As2 S3 [Pna2$_{1}$]
functional: r2SCAN
ion-clamped dielectric constant (r²SCAN): 6.23
expt.: As2 S3 (P21/c): electronic permittivity = 7.5

Si31C33 [P-43m], temperature: 300
functional: Boltzmann equation in PET-MAD, on a structure that the potential relaxed and DFT didn't
mean LTC at room temperature (phonon Boltzmann equation, machine-learned force field): 262.92 W/m-K
lattice thermal conductivity along the most conductive direction at room temperature from the Boltzmann transport equation with a machine-learned potential: 262.92 W/m-K
lowest directional lattice thermal conductivity at room temperature from the Boltzmann transport equation with a machine-learning interatomic potential: 262.92 W/m-K
MLIP-based Boltzmann-transport lattice thermal conductivity anisotropy (highest/lowest direction) at room temperature: 1.00
mean phonon thermal conductivity κ$_{ph}$ at room temperature for isotopically pure material (Boltzmann transport, machine-learned force field): 280.36 W/m-K
avg. phonon linewidth/frequency (300 K, BTE, ML potential): 0.17 %

As2 Ca3 F4 [Pmm2]
functional: r2SCAN
total magnetic moment per atom: 0.00 μB/atom

Sb1 Se3 Si1 [P2$_{1}$/c], (010) facet
functional: r²SCAN+rVV10
specific surface energy: 0.39 J m⁻²

ordered K$_{0.5}$Na$_{0.5}$MgHF$_{2}$ [Cmmm]
functional: the Bethe-Salpeter equation (on r²SCAN's bands)
Bethe-Salpeter binding energy E$_{b}$ of the first singlet exciton: 1.310 eV
energy of the first bright exciton relative to the lowest singlet exciton: 74 meV
energy spacing from the lowest singlet exciton (S$_{1}$) to the first nondark one: 74 meV
first bright exciton's total oscillator strength: 4.37 per nm³
polarization-maximized oscillator strength of the lowest bright excitonic transition: 13.1 per nm³
singlet–triplet energy gap ΔE$_{ST}$: 715.3 meV

Al2 C1 Ga1 [P3m1], start: PBEsol
functional: G₀W₀@PBEsol
G0W0/PBEsol hot-electron lifetime at 2 eV: 16.4 fs
electron IMFP at 2 eV from PBEsol-based G0W0: 17.1 nm
τ$_{h}$ at 2 eV (G₀W₀, PBEsol starting point): 8.8 fs
PBEsol+G₀W₀ inelastic mean free path (IMFP) of 2 eV holes: 6.2 nm
electron IMFP at 5 eV from PBEsol-based G0W0: 3.0 nm

IrZnGa [Fdd2], (010) surface
functional: r2SCAN
specific surface energy: 1.60 J m⁻²

Be1 N2 Si1 [Pmc2$_{1}$]
functional: r2SCAN
maximum directional lattice thermal conductivity at room temperature from the Boltzmann transport equation with r2SCAN: 274.58 W/m-K

MoOs3Si4 [R3]
functional: r2SCAN
V/N: 13.5 Å^3/atom

Fe2 O5 Ti1 [C2/c]
functional: HSE06, on the structure from r²SCAN+U, of the electrons alone, at long wavelengths
real part of the refractive index: 2.421
optical birefringence: 0.128
expt.: Fe2 O5 Ti1 (pseudobrookite, Cmcm): refractive index = 2.39 (at 589 nm)

Ca3 Hg3 Mg2 [P6$_{3}$/mcm]
functional: r2SCAN
density: 6.06 g cm⁻³
E$_{hull}$ (compound itself excluded from the hull): 24 meV per atom
cohesion energy: 1.84 eV per atom
DOS at the Fermi level: 0.52 per eV per atom

Ca1 Nb2 O4 [Pbcm]
functional: r²SCAN with independent particles and HSE06's gap
spread in the absorption edge across light polarizations: 0.35 eV
high-frequency dielectric constant ε$_{∞}$ in the independent-particle approximation: 7.49
theoretical maximum solar cell efficiency for a film 30 nm thick: 7.0 %
linear absorption coefficient at a wavelength of 589 nm: 0.00 per μm

N8 Sc3 Ta1 Zr3 [R-3m]
functional: r2SCAN
density: 6.35 g cm⁻³
E$_{hull}$ (compound itself excluded from the hull): 34 meV per atom
cohesion energy: 6.92 eV per atom
DOS at the Fermi level: 0.15 per eV per atom

Sc2 Si1 Tc3 [P6$_{3}$/mmc]
functional: r2SCAN
computed energy gap: 0.00 eV

Ba1 Nb1 Nd1 O6 V1 [P-42$_{1}$m]
functional: r²SCAN, for the best-conducting or the mean polarisation
remark: above a zero of ε1 at 0.82 eV that is too damped to count
lowest plasmon energy (best-conducting or mean polarization): 13.35 eV

TlNdTe2 [R-3m]
functional: r²SCAN+rVV10
density: 6.99 g cm⁻³
E$_{hull}$ (compound itself excluded from the hull): -29 meV per atom
expt.: density = 6.9 g/cm³ (α-NaFeO2 type, X-ray density)

As1 B1 Cd2 F4 [I-42d]
functional: DD-r²SCANH with spin-orbit coupling
excess of the smallest direct bandgap over the fundamental bandgap at the DD-r2SCANH level: 0.16 eV

Ag3 Au3 Ge10 P12 [C2], (121) facet
functional: r²SCAN+rVV10
remark: may be polar
specific surface energy: 1.00 J m⁻²

B1 C1 F4 N1 O3 [P2$_{1}$/m]
functional: r²SCAN+rVV10
computed energy gap: 3.08 eV

Cd2 Fe1 Nb1 O6 [R3]
functional: a switching path (energies and Berry phases in r²SCAN+U)
ideal polarisation reversal field: 1.9 MV/cm

Bi4 Te1 [Cm], spin polarization neglected
functional: r²SCAN+rVV10
ΔE$_{f}$: -0.06 eV per atom

Ni1 Rh2 Y3 [Pnma]
functional: r2SCAN
density: 7.04 g cm⁻³
E$_{hull}$ (compound itself excluded from the hull): 31 meV per atom
cohesion energy: 5.32 eV per atom
DOS at the Fermi level: 0.46 per eV per atom

I2 Sn2 Te1 [R-3m]
functional: r²SCAN+rVV10
modulus of elasticity in shear: 11 GPa
modulus of elasticity: 29 GPa

As4 Bi4 O11 S1 [P1]
functional: r2SCAN
ion-clamped dielectric constant (r²SCAN): 5.37